{"formula": "anatase titania", "sg": "I41/amd, #141", "xc": "rigid-ion Morse (force field)", "lowest zone-center optical phonon frequency (negative if imaginary) [cm⁻¹]": 258.1}
{"formula": "Cd2ZnS3", "sg": "P3m1", "case": "on the lattice of Cd2ZnSe3", "xc": "PBE0@PBE", "theoretical band-gap energy [eV]": 2.4}
{"formula": "W3MoS2Se6", "sg": "P3m1, #156", "case": "ε = -3% along [1-100], all other strain components zero", "xc": "HSE06@PBE", "theoretical lowest direct bandgap [eV]": 1.890}
{"formula": "Ti2TaNbSi2Ge2", "sg": "Pmm2, #25", "case": "+2% equibiaxial strain in (010), other strain components zero", "xc": "PBEsol", "density of states at the Fermi energy [states/eV per atom]": 0.518}